Calculated properties

Calculations on UCr2 (Imma) with r²SCAN yield a lowest zone-center optical phonon frequency (negative if imaginary) of 94.86 cm-1.
Calculations on Si2HCl5 (P21/c) with PET-MAD-S 1.6+D3(BJ) (machine-learned potential) yield a mean atomic volume of 26 Å^3/atom.
Calculations on Zr2Ti2Zn (Cmmm) with SOGGA yield an E_f of -0.1 eV per atom.
Calculations on CoNi5 (C2/m) with OFR2 yield a theoretical energy band gap of 0.0 eV.
Calculations on PtCo2Ni2Si10 (R3m) with revTPSS yield a mean density of states in a window of roughly ±0.4 eV centred on E_F of 0.188 states/eV per atom.
Calculations on In6GaAs7 (R3) (on the lattice of In6GaP7) with r²SCAN+rVV10 yield a theoretical E_g (direct) of 0.805 eV.
With r²SCAN, we obtain for Hf4CO (Pmmm) an E_f of -1.3 eV per atom.
With PBEsol, we obtain for VMnFe4 (F-43m) (on the lattice of VMoFe4) (remark: doubtful) an elastic tensor component C44 of 121.0 GPa, a maximum atom-resolved spin moment of 3.177 Bohr magnetons, a Poisson's ratio from the Hill-averaged bulk and shear moduli of 0.256, a longitudinal acoustic velocity (polycrystalline average) of 6.266 km s⁻¹, a transverse sound velocity v_t of the polycrystalline aggregate of 3.586 km s⁻¹ and a Debye temperature (elastic) of 525.9 K.
With r²SCAN, we obtain for Na2ScBiSe2S2 (P2/m) a reciprocal of the direction-averaged inverse hole effective mass of 0.443 m0.
With r²SCAN+rVV10, we obtain for In2AlP3 (C2/m) a mean atomic volume of 19 Å^3/atom.
With HSE06, we obtain for Ti2TaIr (P42/mmc) (remark: doubtful: it includes the strain energy of another functional's geometry) an E_f of -0.6 eV per atom.
With SevenNet-l3i5 (machine-learned potential), we obtain for Ag2GeS3 (Cc) a transverse sound velocity v_t of the polycrystalline aggregate of 1.661 km s⁻¹ and a Debye temperature (elastic) of 196.2 K.
Calculations on Zr3Br2Cl4 (P3m1) with BEEF-vdW yield an E_f of -1.6 eV per atom.
With HSE06, we obtain for ordered Ba2GeN2BrI0.5Cl0.5 (P1) a theoretical E_g (direct) of 4.047 eV.
With r²SCAN, we obtain for Ni5CuSb2 (R-3m) a mean atomic volume of 13 Å^3/atom.
With HSE06, we obtain for Sc2PdCu2 (I4/mmm) an E_f of -0.6 eV per atom.
Calculations on CuPtNi2Al2 (Amm2) (+1.6% uniaxial strain along [001]) with EAM (force field) yield a strain-induced change in total energy of 0.742 meV atom⁻¹ and an axial stress under uniaxial loading (tensile positive) of 1.171 GPa.
With PBEsol, we obtain for ZnIn8 (I4/mmm) (at 2 GPa) a theoretical energy band gap of 0.0 eV.
With AM05, we obtain for Zr6SiP2 (P-62m) (remark: doubtful: it includes the strain energy of another functional's geometry) an E_f of -1.0 eV per atom.
Calculations on NbW2S6 (Cm) with GFN1-xTB (tight binding) yield a mean atomic volume of 17 Å^3/atom.
With r²SCAN, we obtain for Zr3Pd3Al2Ga (Amm2) a theoretical energy band gap of 0.0 eV.
Calculations on Ba3MnSb2O6 (P-3m1) (at 9 GPa) with r²SCAN+rVV10 yield a net magnetization of 0.4 μB/atom.
Calculations on AgIn2Sb (P4/mmm) with MACE-MPA-0 (machine-learned potential) (remark: without LO-TO splitting) yield a highest phonon wavenumber at q = 0 (without LO–TO splitting) of 126 cm-1.
Calculations on TaWS2Te2 (P3m1) (-3.6% biaxial strain in the (0001) plane) with r²SCAN+D3(BJ) (remark: doubtful: the average over energy may be far from the value at the Fermi level itself, and can even change the other way) yield a mean density of states in a window of roughly ±0.4 eV centred on E_F of 0.491 states/eV per atom.